Calculated properties

According to r2SCAN+rVV10, Fe6 cluster adsorbed on clean RuAl(110) (lowest-lying isomer found, unreacted with the support) (remark: this method missed its lab check; the program warned about an electronic state; the slab's magnetism may be an artefact; its magnetic state differs between methods) has an energy released per atom when isolated adatoms aggregate into the cluster (positive if exothermic) of 0.27 eV, a dissociation energy for loss of one atom as an isolated adatom of 0.55 eV, a formation energy per atom with respect to bulk metal of 0.45 eV, a per-atom atomisation energy of the adsorbed cluster into gas-phase atoms, leaving the clean slab of 4.43 eV, a dissociation energy into adsorbed 4-atom and 2-atom clusters of 0.90 eV and a dissociation energy into adsorbed 3-atom and 3-atom clusters of 1.08 eV.
At the HSE06+D3(BJ)//r2SCAN+rVV10 level, a supported cluster of 6 antimony atoms on bare β-Si3N4(0001) (lowest-lying isomer found, unreacted with the support) (remark: the same calculation in r2SCAN+rVV10 missed its lab check; a larger cell may hold a lower, longer shape; the surface is metastable, as it has a lower form; the flat form isn't level) shows an energy released per atom when isolated adatoms aggregate into the cluster (positive if exothermic) of 0.63 eV, a per-atom atomisation energy of the adsorbed cluster into gas-phase atoms, leaving the clean slab of 3.88 eV and a dissociation energy into adsorbed 4-atom and 2-atom clusters of -1.66 eV.
At the HSE06+D3(BJ)//r2SCAN+rVV10 level, Mn6 cluster adsorbed on clean GaAs(110) (lowest-lying isomer found, unreacted with the support) (remark: the same calculation in r2SCAN+rVV10 missed its lab check; a larger cell may hold a lower, longer shape; rests on an intact structure that is metastable against reacting with the surface; its magnetic state differs between methods; the flat form isn't level) shows an energy released per atom when isolated adatoms aggregate into the cluster (positive if exothermic) of 0.18 eV and a per-atom atomisation energy of the adsorbed cluster into gas-phase atoms, leaving the clean slab of 2.27 eV.
According to PBEsol, cluster of 5 In atoms on Ir(111) (lowest-lying isomer found, unreacted with the support) (remark: the same calculation in r2SCAN+rVV10 missed its lab check) has an energy released per atom when isolated adatoms aggregate into the cluster (positive if exothermic) of 0.08 eV, a per-atom atomisation energy of the adsorbed cluster into gas-phase atoms, leaving the clean slab of 3.67 eV and a dissociation energy into adsorbed 3-atom and 2-atom clusters of 0.12 eV.
According to PBEsol, a 4-atom Mn cluster on bare TaC(100) (lowest form found, unreacted with the surface) (remark: the same calculation in r2SCAN+rVV10 missed its lab check) has an energy released per atom when isolated adatoms aggregate into the cluster (positive if exothermic) of 1.00 eV, a dissociation energy for loss of one atom as an isolated adatom of 2.01 eV, a per-atom atomisation energy of the adsorbed cluster into gas-phase atoms, leaving the clean slab of 3.60 eV and a dissociation energy into adsorbed 2-atom and 2-atom clusters of 1.77 eV.
According to RPBE, Re_2 on clean C54 TiSi2(001) (lowest-lying isomer found, unreacted with the support) (remark: the same calculation in r2SCAN+rVV10 missed its lab check; rests on an intact structure that is metastable against reacting with the surface; the thin slab distorts; the surface is metastable, as it has a lower form) has an energy released per atom when isolated adatoms aggregate into the cluster (positive if exothermic) of 0.33 eV, a dissociation energy for loss of one atom as an isolated adatom of 0.67 eV, a formation energy per atom with respect to bulk metal of 1.72 eV and a per-atom atomisation energy of the adsorbed cluster into gas-phase atoms, leaving the clean slab of 5.32 eV.
At the r2SCAN+rVV10 level, a cluster of 5 indium atoms on an octahedrally coordinated (1T) HfS2 monolayer (lowest-lying isomer found, unreacted with the support) (remark: this method missed its lab check; a larger cell may hold a lower, longer shape) shows an energy released per atom when isolated adatoms aggregate into the cluster (positive if exothermic) of -0.20 eV, a dissociation energy for loss of one atom as an isolated adatom of -0.35 eV, a per-atom atomisation energy of the adsorbed cluster into gas-phase atoms, leaving the clean slab of 2.06 eV and a dissociation energy into adsorbed 3-atom and 2-atom clusters of -0.44 eV.
At the RPBE level, a supported cluster of 5 magnesium atoms on bare β-Mo2N(001) (lowest-lying isomer found, unreacted with the support) (remark: the same calculation in r2SCAN+rVV10 missed its lab check; a larger cell may hold a lower, longer shape) shows an energy released per atom when isolated adatoms aggregate into the cluster (positive if exothermic) of 0.36 eV, a dissociation energy for loss of one atom as an isolated adatom of 0.40 eV, a formation energy per atom with respect to bulk metal of -0.18 eV, a per-atom atomisation energy of the adsorbed cluster into gas-phase atoms, leaving the clean slab of 1.51 eV and a dissociation energy into adsorbed 3-atom and 2-atom clusters of 0.72 eV.